DFT results

Compound, Space group, Case, Functional, Result
AgAl₂F₈Na, Amm2, -, r²SCAN, shear modulus 36 GPa; Young's modulus 93 GPa
Be₂GaLiS₄, I-4, -, HSE06, theoretical band gap 4.09 eV
Sc2IF5, Pbam, -, r²SCAN, formation energy -3.76 eV per atom
Na2LiSb, P63/mmc, -, r²SCAN+rVV10, formation energy -0.63 eV per atom
CaTh2N3F, R-3m, gap: HSE06, the Bethe-Salpeter equation (on r²SCAN's bands), binding energy of the lowest singlet exciton by the Bethe-Salpeter equation 0.345 eV; height of the first bright exciton above the lowest singlet 327 meV; separation of the lowest singlet from the first that isn't dark 43 meV; height of the lowest singlet exciton above the lowest triplet 28.7 meV
N₃O₂RbZr₄, P6₃/mmc, -, r²SCAN, formation energy -2.22 eV per atom
Ag₂AlO₁₂ScSi₄, C2, "neutral V_O defect, O-rich growth conditions", HSE06, formation energy 4.97 eV
GePt₆Rh(110) slab, I4mm, -, r²SCAN, surface energy 1.38 J/m²
LiMgNiO₄Sc, P4/mmm, -, r²SCAN+U, magnetic moment 0.00 μB per atom
Ag₄K₃Li₂S₁₂Sb₃, I-4, -, r²SCAN+rVV10, energy above competing phases 7 meV/atom
CsN₈Sr₄, Fmmm, -, r²SCAN+rVV10, volume 18.8 Å³ per atom
IrPt3Si2, P-62m, (30-34) surface, r²SCAN, work function 5.06 eV